Calculations on WSSe [P-3m1] with PBE+D3(BJ) yield a compression modulus of 61 GPa. Calculations on Pb3As2O8 [C2] with PET-OMAD-S (machine-learned potential) yield a compression modulus of 35 GPa. With EAM (force field), we obtain for Co3Pt2Ni3 [Pm] a compression modulus of 181 GPa. With PET-OMat-S (machine-learned potential), we obtain for MnPbS2 [C2/m] a compression modulus of 61 GPa. With PET-OMat-S (machine-learned potential), we obtain for NiCu4Al2 [R3m] a compression modulus of 127 GPa. With MACE-MPA-0 (machine-learned potential), we obtain for YSc2N3 [P-3m1] a compression modulus of 187 GPa. With SevenNet-0 (machine-learned potential), we obtain for MgAlCH [P4/mmm] (remark: doubtful: it relaxed to a cell whose proportions differ from the given one's by over 8%) a compression modulus of 173 GPa. With PBEsol+D3, we obtain for ordered Mg0.5Cd0.5S [R3m] a compression modulus of 62 GPa. Calculations on In3As2Sb [I-4m2] with MACE-MPA-0 (machine-learned potential) yield a compression modulus of 47 GPa. Calculations on Ag3SbTe4 [Pm-3m] with PBEsol yield a compression modulus of 69 GPa. Calculations on B2NP [P3m1] with MACE-MPA-0 (machine-learned potential) yield a compression modulus of 187 GPa. With PBEsol, we obtain for Pt7Ag [Fm-3m] a compression modulus of 266 GPa.